First-principles data

At the DFT-LDA level, antipolar orthorhombic (Pbca) ZrO2 with Y on 12.5% of the cation sites and compensating vacancies on 3.12% of the O sites, with the dopants filling adjacent cation planes in turn, normal to the polar phase's c axis (stress-free, Zr28Y4O62 cell) shows a shortest pseudocubic lattice parameter of 5.050 angstrom, a length of the middle pseudocubic axis of 5.087 angstrom and a longest pseudocubic lattice parameter of 5.171 angstrom.
At the r2SCAN meta-GGA level, P21/c HfO2 with 6.25% of the cations replaced by Y, charge-balanced by O vacancies at 1.56% site concentration (clamped to the polar phase's (111) plane at +3% biaxial strain, in its own lowest orientation, one quasi-random Hf30Y2O63 cell) (remark: not checked against measurements) shows a shortest pseudocubic lattice parameter of 4.997 angstrom, a length of the middle pseudocubic axis of 5.166 angstrom and a longest pseudocubic lattice parameter of 5.340 angstrom.
According to HSE06 hybrid DFT, tetragonal Hf0.5Zr0.5O2 (P42/nmc) doped with nitrogen on 3.12% of the anion sites, charge-balanced by oxygen vacancies on 1.56% of the O sites (stress-free, one quasi-random Hf16Zr16O61N2 cell) (remark: not checked against measurements) has a shortest pseudocubic lattice parameter of 5.074 angstrom, a length of the middle pseudocubic axis of 5.080 angstrom and a longest pseudocubic lattice parameter of 5.177 angstrom.
At the HSE06 hybrid DFT level, the tetragonal (P42/nmc) phase of HfO2 doped with Pb on 3.12% of cation sites, with 1.56% of the O sites vacant for charge compensation (stress-free, one quasi-random Hf31PbO63 cell) (remark: not checked against measurements; the tetragonal cell is distorted, and is tetragonal only on average) shows a shortest pseudocubic lattice parameter of 5.091 angstrom, a length of the middle pseudocubic axis of 5.100 angstrom and a longest pseudocubic lattice parameter of 5.170 angstrom.
At the HSE06 hybrid DFT level, Al/Ta co-substituted ZrO2 (monoclinic, P21/c) with cation fractions of 6.25% and 6.25%, respectively (stress-free, one quasi-random Zr28Al2Ta2O64 cell) (remark: not checked against measurements) shows a shortest pseudocubic lattice parameter of 5.116 angstrom, a length of the middle pseudocubic axis of 5.139 angstrom and a longest pseudocubic lattice parameter of 5.323 angstrom.
According to r2SCAN meta-GGA, Si-doped antipolar orthorhombic Pbca Hf0.5Zr0.5O2 with 6.25% of the cation sites occupied by Si (clamped to the polar phase's (111) plane at -3% biaxial strain, in its own lowest orientation, one quasi-random Hf15Zr15Si2O64 cell) (remark: not checked against measurements) has a shortest pseudocubic lattice parameter of 4.975 angstrom, a length of the middle pseudocubic axis of 5.034 angstrom and a longest pseudocubic lattice parameter of 5.187 angstrom.
According to r2SCAN meta-GGA, the tetragonal (P42/nmc) phase of Hf0.5Zr0.5O2 doped with Ga on 6.25% of cation sites, with 1.56% of the O sites vacant for charge compensation (clamped to the polar phase's (001) plane at -2% biaxial strain, in its own lowest orientation, one quasi-random Hf15Zr15Ga2O63 cell) (remark: not checked against measurements; the tetragonal cell is distorted, and is tetragonal only on average) has a shortest pseudocubic lattice parameter of 4.937 angstrom, a length of the middle pseudocubic axis of 5.158 angstrom and a longest pseudocubic lattice parameter of 5.241 angstrom.
According to DFT (PBEsol), P21/c ZrO2 with 6.25% of the cations replaced by Mg, charge-balanced by O vacancies at 3.12% site concentration (clamped to the polar phase's (111) plane at +2% biaxial strain, in its own lowest orientation, one quasi-random Zr30Mg2O62 cell) (remark: not checked against measurements) has a shortest pseudocubic lattice parameter of 4.970 angstrom, a length of the middle pseudocubic axis of 5.138 angstrom and a longest pseudocubic lattice parameter of 5.305 angstrom.
At the r²SCAN+rVV10 level, monoclinic (P21/c) ZrO2 with La on 6.25% of the cation sites and W on 3.12% of the cation sites (stress-free, one quasi-random Zr29La2WO64 cell) (remark: not checked against measurements) shows a shortest pseudocubic lattice parameter of 5.160 angstrom, a length of the middle pseudocubic axis of 5.265 angstrom and a longest pseudocubic lattice parameter of 5.303 angstrom.
According to HSE06 hybrid DFT, Lu/Nb co-substituted ZrO2 (monoclinic, P21/c) with cation fractions of 3.12% and 3.12%, respectively (stress-free, one quasi-random Zr30LuNbO64 cell) (remark: not checked against measurements) has a shortest pseudocubic lattice parameter of 5.151 angstrom, a length of the middle pseudocubic axis of 5.196 angstrom and a longest pseudocubic lattice parameter of 5.326 angstrom.
According to r²SCAN+rVV10, Al/Sc co-doped HfO2 (6.25/6.25 cat.%, antipolar o-phase, Pbca) with 3.12% of its O sites vacant for charge balance (stress-free, one quasi-random Hf28Al2Sc2O62 cell) (remark: not checked against measurements) has a shortest pseudocubic lattice parameter of 4.988 angstrom, a length of the middle pseudocubic axis of 5.031 angstrom and a longest pseudocubic lattice parameter of 5.184 angstrom.
According to DFT (PBEsol), P21/c Hf0.5Zr0.5O2 with 12.5% of the cations replaced by Gd, charge-balanced by O vacancies at 3.12% site concentration (clamped to the polar phase's (001) plane at 0% biaxial strain, in its own lowest orientation, one quasi-random Hf14Zr14Gd4O62 cell) (remark: not checked against measurements) has a shortest pseudocubic lattice parameter of 5.080 angstrom, a length of the middle pseudocubic axis of 5.257 angstrom and a longest pseudocubic lattice parameter of 5.319 angstrom.
According to r2SCAN meta-GGA, monoclinic HfO2, space group P21/c, with Ce substituted on 6.25% of the cation sublattice (clamped to the polar phase's (001) plane at +2% biaxial strain, in its own lowest orientation, one quasi-random Hf30Ce2O64 cell) (remark: not checked against measurements) has a shortest pseudocubic lattice parameter of 5.156 angstrom, a length of the middle pseudocubic axis of 5.159 angstrom and a longest pseudocubic lattice parameter of 5.374 angstrom.
At the DFT-LDA level, monoclinic Hf0.25Zr0.75O2 (P21/c) missing 3.12% of its O atoms, with the resulting vacancies uncompensated (stress-free, one quasi-random Zr24Hf8O62 cell) (remark: not checked against measurements) shows a shortest pseudocubic lattice parameter of 5.071 angstrom, a length of the middle pseudocubic axis of 5.172 angstrom and a longest pseudocubic lattice parameter of 5.221 angstrom.
According to HSE06 hybrid DFT, Nb/N co-substituted tetragonal Hf0.5Zr0.5O2 of space group P42/nmc, with Nb on 6.25% of cation sites and N on 3.12% of anion sites (stress-free, one quasi-random Hf15Zr15Nb2O62N2 cell) (remark: not checked against measurements) has a shortest pseudocubic lattice parameter of 5.068 angstrom, a length of the middle pseudocubic axis of 5.069 angstrom and a longest pseudocubic lattice parameter of 5.212 angstrom.
At the r2SCAN meta-GGA level, Ge-doped antipolar orthorhombic ZrO2 (Pbca, 6.25% cation substitution, dopants filling neighboring cation planes one after another, planes normal to the polar-phase b axis) (stress-free, Zr30Ge2O64 cell) (remark: not checked against measurements) shows a shortest pseudocubic lattice parameter of 5.038 angstrom, a length of the middle pseudocubic axis of 5.078 angstrom and a longest pseudocubic lattice parameter of 5.242 angstrom.
At the DFT-LDA level, the tetragonal (P42/nmc) phase of ZrO2 doped with Gd on 6.25% of cation sites, with 1.56% of the O sites vacant for charge compensation (clamped to the polar phase's (111) plane at -3% biaxial strain, in its own lowest orientation, one quasi-random Zr30Gd2O63 cell) (remark: not checked against measurements; the tetragonal cell is distorted, and is tetragonal only on average) shows a shortest pseudocubic lattice parameter of 5.043 angstrom, a length of the middle pseudocubic axis of 5.056 angstrom and a longest pseudocubic lattice parameter of 5.094 angstrom.
According to HSE06 hybrid DFT, P21/c ZrO2 with 6.25% of the cations replaced by Er, charge-balanced by O vacancies at 1.56% site concentration (stress-free, one quasi-random Zr30Er2O63 cell) (remark: not checked against measurements) has a shortest pseudocubic lattice parameter of 5.180 angstrom, a length of the middle pseudocubic axis of 5.205 angstrom and a longest pseudocubic lattice parameter of 5.341 angstrom.
At the DFT-LDA level, Al/Ta co-doped tetragonal ZrO2 (P42/nmc) with 6.25% Al and 6.25% Ta on the cation sites (clamped to the polar phase's (001) plane at 0% biaxial strain, in its own lowest orientation, one quasi-random Zr28Al2Ta2O64 cell) (remark: not checked against measurements; the tetragonal cell is distorted, and is tetragonal only on average) shows a shortest pseudocubic lattice parameter of 4.977 angstrom, a length of the middle pseudocubic axis of 5.014 angstrom and a longest pseudocubic lattice parameter of 5.208 angstrom.
According to r2SCAN meta-GGA, dual cation-doped m-HfO2 (P21/c) with Gd on 6.25% and Sc on 6.25% of cation sites and charge-compensating vacancies on 3.12% of O sites (stress-free, one quasi-random Hf28Gd2Sc2O62 cell) (remark: not checked against measurements) has a shortest pseudocubic lattice parameter of 5.154 angstrom, a length of the middle pseudocubic axis of 5.186 angstrom and a longest pseudocubic lattice parameter of 5.307 angstrom.
At the DFT-LDA level, monoclinic HfO2, space group P21/c, with Ti substituted on 12.5% of the cation sublattice (stress-free, one quasi-random Hf28Ti4O64 cell) (remark: not checked against measurements) shows a shortest pseudocubic lattice parameter of 5.010 angstrom, a length of the middle pseudocubic axis of 5.108 angstrom and a longest pseudocubic lattice parameter of 5.188 angstrom.
At the r²SCAN+rVV10 level, antipolar orthorhombic (Pbca) HfO2 with Al on 12.5% of the cation sites and compensating vacancies on 3.12% of the O sites, with the dopants clustered on neighbouring sites (stress-free, Hf28Al4O62 cell) (remark: not checked against measurements) shows a shortest pseudocubic lattice parameter of 4.948 angstrom, a length of the middle pseudocubic axis of 4.983 angstrom and a longest pseudocubic lattice parameter of 5.186 angstrom.
At the DFT (PBEsol) level, Ti-doped Pbcn Hf0.5Zr0.5O2 (9.38 cat.% Ti) (stress-free, one quasi-random Zr15Hf14Ti3O64 cell) (remark: not checked against measurements) shows a shortest pseudocubic lattice parameter of 4.916 angstrom, a length of the middle pseudocubic axis of 5.162 angstrom and a longest pseudocubic lattice parameter of 5.659 angstrom.
At the DFT (PBEsol) level, antipolar orthorhombic Pbca Hf0.5Zr0.5O2 (clamped to the polar phase's (111) plane at 0% biaxial strain, in its own lowest orientation, one quasi-random Hf16Zr16O64 cell) (remark: not checked against measurements) shows a shortest pseudocubic lattice parameter of 5.017 angstrom, a length of the middle pseudocubic axis of 5.058 angstrom and a longest pseudocubic lattice parameter of 5.236 angstrom.